Computed values

Within HSE06 on r2SCAN+rVV10 geometries, Ba-doped polar orthorhombic HfO2 (Pca2₁) with Ba on 3.12% of cation sites and charge-compensating vacancies on 1.56% of O sites (clamped to the polar phase's (001) plane at +3% biaxial strain, in its own lowest orientation, one quasi-random Hf31BaO63 cell) (remark: not checked against measurements) is found to have a highest filled level relative to the polar Pca21 film's (aligned at the anions) of -0.16 eV and a lowest empty level relative to the polar Pca21 film's (aligned at the anions) of 0.18 eV.

HfO2 in the centrosymmetric, antipolar orthorhombic Pbca structure (clamped to the polar phase's (011) plane at +2% biaxial strain, in its own lowest orientation) was studied in HSE06 on r2SCAN+rVV10 geometries (remark: not checked against measurements), where its highest filled level relative to the polar Pca21 film's (aligned at the anions) equals -0.08 eV and its lowest empty level relative to the polar Pca21 film's (aligned at the anions) equals -0.24 eV.

ZrO2 in the polar orthorhombic Pca2_1 phase (clamped to the polar phase's (001) plane at +3% biaxial strain, in its own lowest orientation) was studied in HSE06 on r2SCAN+rVV10 geometries (remark: not checked against measurements), where its highest filled level relative to the polar Pca21 film's (aligned at the anions) equals -0.02 eV and its lowest empty level relative to the polar Pca21 film's (aligned at the anions) equals -0.19 eV.

Ti-doped monoclinic Hf0.5Zr0.5O2 (P21/c) with 6.25% of cation sites substituted (clamped to the polar phase's (001) plane at -2% biaxial strain, in its own lowest orientation, one quasi-random Hf15Zr15Ti2O64 cell) was studied in HSE06 on r2SCAN+rVV10 geometries (remark: not checked against measurements), where its highest filled level relative to the polar Pca21 film's (aligned at the anions) equals -0.08 eV and its lowest empty level relative to the polar Pca21 film's (aligned at the anions) equals -0.01 eV.

monoclinic ZrO2, space group P21/c, doped with strontium (3.12% of cation sites) and containing 1.56% compensating oxygen vacancies (clamped to the polar phase's (001) plane at -3% biaxial strain, in its own lowest orientation, one quasi-random Zr31SrO63 cell) was studied in HSE06 on r2SCAN+rVV10 geometries (remark: not checked against measurements), where its highest filled level relative to the polar Pca21 film's (aligned at the anions) equals -0.11 eV and its lowest empty level relative to the polar Pca21 film's (aligned at the anions) equals -0.01 eV.